TaTi₅N₆ (C2/m, monoclinic) / DFT (r2SCAN) / lattice parameter a 5.221 Å / cell length b 9.050 Å / cell parameter along the c axis 5.222 Å / density 7.200 g/cm^3 / average nearest-neighbour interatomic distance 2.112 Å / β (conventional cell) 109.5 °
Sr2Ag3Zn (Fmmm), Ga substituting for Zn, 1 in 6 / DFT (PBEsol) / substitution energy E_sub -0.24 eV
Ga₃CoSc₃Ge₂ (P31m, trigonal), substitutional Al impurity at the Ge site, site fraction 1/6 / DFT (PBEsol) / mean density of states in a window of roughly ±0.4 eV centred on E_F 0.337 states/eV per atom
(100)-oriented IrFe₃ surface (Pmmn, orthorhombic), film 8.0 angstroms in thickness / MS-PBEl / net spin moment 1.51 μ_B/atom
2H-MoTe₂ (P6₃/mmc, hexagonal), substitutional Y impurity at the Mo site, site fraction 1/8 / rev-vdW-DF2 (remark: doubtful) / substitution energy E_sub -0.36 eV
CsHF (C2/m, monoclinic), substitutional O impurity at the F site, site fraction 1/8 / DFT (PBEsol) / average distance from the impurity site to its closest neighbour 0.994 Å / lattice volume change on a per-atom basis 16.96 %
BiSBr (P2₁/m, monoclinic), neutral vacancy on the Bi sublattice, periodic cell with 24 atoms / r²SCAN+D4 / total spin magnetic moment of the cell 1 μ_B / largest single-site spin moment (m_max) 0.293 μ_B
Bi₅Sn₂Ba₄ (P2/m, monoclinic) / PET-OMat-S (machine-learned potential) / heat of formation -0.66 eV per atom
AuCo₂Hf₅ (I4/mcm, tetragonal) / DFT (r2SCAN) / lattice parameter a 7.185 Å / cell parameter along the c axis 11.34 Å
NbLaMg₂N₄ (Pmn2₁, orthorhombic), substitutional Se impurity at the N site (site 3 of 3), site fraction 1/16 / DD-RSH-CAM / theoretical widest band gap in the vicinity of the Fermi level 1.732 eV / theoretical energy separation between the highest filled and lowest empty states 1.342 eV / total spin magnetic moment of the cell 1 μ_B / largest single-site spin moment (m_max) 0.267 μ_B
Zn₅Au₂Co, (100) film, slab thickness of about 8 Å, surface indexed in the ordered cell / hybrid DFT (HSE06) (remark: doubtful) / work function φ 4.26 eV
(100)-oriented AgFrF₅ surface (C2/m, monoclinic), film 13.3 angstroms in thickness / hybrid DFT (HSE06) / work function φ 9.03 eV
GaPd₁₄V (P4/mmm, tetragonal), neutral Ga-on-Pd antisite defect (site 5 of 5), supercell size: 32 atoms, reference: pure elements / r²SCAN+rVV10 (remark: doubtful: it includes the strain energy of another functional's geometry) / E_f -1.75 eV
(001)-oriented TaSc₈ surface (I4/mmm, tetragonal), film 9.0 angstroms in thickness / DFT (PBEsol) / work function φ 3.20 eV
Hg₂Ag₄SiGeS₈ (Pm, monoclinic) / MACE-MPA-0 (machine-learned potential) / transverse acoustic velocity v_T in polycrystalline form 1.655 km s⁻¹ / Θ_D (elastic) 193.8 K
Al₄Pt₂TaTi (Pmm2, orthorhombic), neutral vacancy on the Al sublattice (site 3 of 4), supercell size: 32 atoms, reference: pure elements / hybrid DFT (HSE06) (remark: doubtful: it includes the strain energy of another functional's geometry) / E_f 2.36 eV
AlTi₃C (Cmcm, orthorhombic), neutral vacancy on the Al sublattice, periodic cell with 30 atoms / hybrid DFT (HSE06) / mean density of states in a window of roughly ±0.4 eV centred on E_F 0.498 states/eV per atom
Pd₁₄CrV (P4/mmm, tetragonal), neutral vacancy on the Pd sublattice (site 2 of 5), periodic cell with 32 atoms / DFT (r2SCAN) (remark: doubtful) / total spin magnetic moment of the cell 6.776 μ_B
CaAs (P-62m), (10-10) surface, 4.5 Å film / DFT (r2SCAN) / IP 2.84 eV
Ru₃TaSi₂ (P4/mmm, tetragonal) / DFT (r2SCAN) / heat of formation -0.58 eV per atom
Ga₃Ru₂Mg₃ (P6̄2m, hexagonal), substitutional Ni impurity at the Ru site, site fraction 1/6 / DFT (PBEsol) / substitution energy E_sub 0.01 eV
ordered GaP₀.₅Sb₀.₅ (I4̄2d, tetragonal), substitutional S impurity at the P site, site fraction 1/10 / DFT (r2SCAN) / lattice parameter a 5.814 Å / cell parameter along the c axis 11.54 Å / mean dopant–neighbour distance over the 4 closest atoms 2.478 Å / lattice volume change on a per-atom basis 1.055 %
AgIrCa₂C (P4/mmm, tetragonal), neutral vacancy on the C sublattice, periodic cell with 30 atoms / hybrid DFT (HSE06) / mean density of states in a window of roughly ±0.4 eV centred on E_F 0.312 states/eV per atom
W₄Ti₃ (R3̄m, rhombohedral) / DFT (r2SCAN) / atomic volume 16.0 Å³ per atom